Simulation summary

Within transition-state theory on r2SCAN+rVV10, a single Cu adatom on 1 ML pseudomorphic Nb/Ta(110) (remark: not checked against measurements; the added element's arrangement is assumed) is found to have an adatom hop rate per path along the easy diffusion direction at 25 °C of 3.2e+07 s⁻¹, an adatom hop rate per path along the easy diffusion direction at 100 °C of 2.6e+08 s⁻¹, an adatom hop rate per path along the easy diffusion direction at 250 °C of 2.9e+09 s⁻¹ and an adatom hop rate per path along the easy diffusion direction at 400 °C of 1.1e+10 s⁻¹. an Rh adatom on Rh(111) was studied in transition-state theory on RPBE with PBEsol's prefactor (remark: the same calculation in r2SCAN+rVV10 missed its lab check on barriers; functionals disagree on its spin; only a scale, as the barrier is under 3 kT), where its adatom hop rate per path along the easy diffusion direction at 250 °C equals 1.3e+11 s⁻¹ and its adatom hop rate per path along the easy diffusion direction at 400 °C equals 2.4e+11 s⁻¹. a single Cu adatom on F-terminated Si(111) (one F per surface Si atom) was studied in transition-state theory on HSE06//r2SCAN+rVV10 with r2SCAN+rVV10's prefactor (remark: the same calculation in r2SCAN+rVV10 missed its lab check on barriers; the adatom is metastable, as it's lower once it enters or rearranges the surface; the program warned about an electronic state; may depend on the cell and k-mesh; an idealized termination; only a scale, as the barrier is under 3 kT), where its adatom hop rate per path along the easy diffusion direction at 25 °C equals 4.2e+11 s⁻¹, its adatom hop rate per path along the easy diffusion direction at 100 °C equals 5.7e+11 s⁻¹, its adatom hop rate per path along the easy diffusion direction at 250 °C equals 8.2e+11 s⁻¹ and its adatom hop rate per path along the easy diffusion direction at 400 °C equals 1e+12 s⁻¹. one Ti adatom on H-terminated Ru(0001) with H in every fcc hollow was studied in transition-state theory on rev-vdW-DF2 with r2SCAN+rVV10's prefactor (remark: the same calculation in r2SCAN+rVV10 missed its lab check on barriers; it has partly or wholly broken a bond of the surface), where its adatom hop rate per path along the easy diffusion direction at 25 °C equals 650 s⁻¹, its adatom hop rate per path along the easy diffusion direction at 100 °C equals 61000 s⁻¹, its adatom hop rate per path along the easy diffusion direction at 250 °C equals 1.1e+07 s⁻¹ and its adatom hop rate per path along the easy diffusion direction at 400 °C equals 1.9e+08 s⁻¹. a single Ru adatom on one layer of pseudomorphic Ir on Cu(111) was studied in transition-state theory on r2SCAN+rVV10 (remark: not checked against measurements; a lower route may have been missed; functionals disagree on its spin; the added element's arrangement is assumed; the prefactor is assumed, and may be tenfold off), where its adatom hop rate per path along the easy diffusion direction at 25 °C equals 1400 s⁻¹, its adatom hop rate per path along the easy diffusion direction at 100 °C equals 160000 s⁻¹, its adatom hop rate per path along the easy diffusion direction at 250 °C equals 3.5e+07 s⁻¹ and its adatom hop rate per path along the easy diffusion direction at 400 °C equals 7.6e+08 s⁻¹. one Cu adatom on strained Mo(110) (εxx = εyy = +1.5%) was studied in transition-state theory on RPBE with r2SCAN+rVV10's prefactor (remark: not checked against measurements), where its adatom hop rate per path along the easy diffusion direction at 25 °C equals 2.7e+08 s⁻¹, its adatom hop rate per path along the easy diffusion direction at 100 °C equals 1.4e+09 s⁻¹, its adatom hop rate per path along the easy diffusion direction at 250 °C equals 9.4e+09 s⁻¹ and its adatom hop rate per path along the easy diffusion direction at 400 °C equals 2.7e+10 s⁻¹. Within transition-state theory on r2SCAN+rVV10, an isolated W adatom on a monolayer of Ta grown pseudomorphically on W(110) (remark: not checked against measurements; the added element's arrangement is assumed) is found to have an adatom hop rate per path along the easy diffusion direction at 25 °C of 100 s⁻¹, an adatom hop rate per path along the easy diffusion direction at 100 °C of 12000 s⁻¹, an adatom hop rate per path along the easy diffusion direction at 250 °C of 2.7e+06 s⁻¹ and an adatom hop rate per path along the easy diffusion direction at 400 °C of 5.3e+07 s⁻¹. Within transition-state theory on RPBE, a single Co self-adatom on Co(0001) under 3% biaxial tension (remark: not checked against measurements) is found to have an adatom hop rate per path along the easy diffusion direction at 25 °C of 1.3e+10 s⁻¹, an adatom hop rate per path along the easy diffusion direction at 100 °C of 3.7e+10 s⁻¹ and an adatom hop rate per path along the easy diffusion direction at 250 °C of 1.3e+11 s⁻¹.